Computed values

a single oxygen vacancy near the interface between (100)-oriented orthorhombic Hf$_{0.5}$Zr$_{0.5}$O$_2$ and the amorphous Al$_2$O$_3$ beneath it (layer: amorphous Al$_2$O$_3$, distance from interface 1: 3.4 Å, bonded atoms: 3 Al) was studied in HISS (remark: one site in one model; a metastable level in HSE06; the same calculation in HSE06 missed its lab check), where its ε(+1/0) − E$_{VBM}$ (orthorhombic Hf$_{0.5}$Zr$_{0.5}$O$_2$) equals 4.68 eV. an O vacancy with added N near the interface of orthorhombic Hf0.5Zr0.5O2(100) on amorphous SiO2 (0.7 Å into the orthorhombic Hf0.5Zr0.5O2 from interface 1) was studied in TASK (remark: one site in one model; the defect moves or rebonds away from this site; includes a wider rearrangement of the stack; the same calculation in HSE06 missed its lab check), where its ε(+3/+1) − E$_{VBM}$ (orthorhombic Hf$_{0.5}$Zr$_{0.5}$O$_2$) equals 1.74 eV.